Simulation summary

melt-quenched amorphous InGaZnO4 (quench rate 270 K/ps), Zn atom (neighbours O at 1.98, 2.07, 2.12 and 2.17 Å; H at 1.73 Å; nearest metal Zn at 2.78 Å; 1.73 Å from the defect) at interstitial H (charge -1; as H on metal; nearest metals Zn at 1.7 Å, In at 1.9 Å, Zn at 2.6 Å, Ga at 2.8 Å and Ga at 3.0 Å) by HSE06 on r2SCAN geometries (remark: such values missed their lab check; a learned potential made the glass; usually not the lowest form at this charge; the sign means little, as η is near 1) -> C_Q(⁶⁷Zn) -10.9 MHz, quadrupole asymmetry parameter η 0.97